When an O atom (bonded to 2 In and 2 Ga at 1.90 to 2.34 Å) in non-crystalline In–Ga–Zn oxide with [In]:[Ga]:[Zn] = 4:2:3 (melt-quench model no. 4, without defects) is calculated with LAK on r²SCAN geometries (remark: such values missed their lab check; a learned potential made the glass), the nuclear quadrupole coupling constant C_Q of ¹⁷O is 3.25 MHz.

We ran ωB97M-V//PBE0-D3(BJ) on the gas-phase reaction TaCl4(NHEt) → TaCl4(NH2) + C2H4 (remark: not checked against measurements) and found that its ΔH_rxn at 298 K is 72.7 kJ mol⁻¹, its reaction Gibbs free energy at 298 K and 1 bar is 28 kJ mol⁻¹, its reaction Gibbs free energy at 500 K and 1 bar is -5 kJ mol⁻¹ and its reaction Gibbs free energy at 700 K and 1 bar is -38 kJ mol⁻¹.

When an O atom (bonded to 3 In; to 4 In without the defect; 3.94 Å from the defect) at interstitial H (charge -1; as a hydroxyl; nearest metals In at 2.7 Å, In at 2.7 Å, Ga at 2.9 Å, In at 3.0 Å and In at 3.0 Å) in amorphous In-Ga oxide (In:Ga = 1:1) is calculated with LAK on r²SCAN geometries (remark: such values missed their lab check; a learned potential made the glass; metals trap two of the electrons, and in HSE06 such forms are almost never as stable as charge +1; the sign means little, as η is near 1), the nuclear quadrupole coupling constant C_Q of ¹⁷O is -2.91 MHz.

We ran HSE06 on r²SCAN geometries on an O atom (neighbours Ga at 1.86 Å (which has 4 O), Ga at 1.88 Å (5 O), In at 2.14 Å (5 O); 2.71 Å from the defect) at an O vacancy (charge +1; the missing O was bonded to 2 In and 1 Ga; nearest metals Ga at 1.7 Å, In at 2.0 Å, In at 2.3 Å, Ga at 3.4 Å and Ga at 3.4 Å) in a-InGaO (In:Ga = 1:2) (remark: a learned potential made the glass; this form is never the stable one in HSE06) and found that its local s spin magnetization inside the PAW sphere is 0.007 electrons and its p-orbital spin population in the atom's PAW sphere is 0.036 electrons.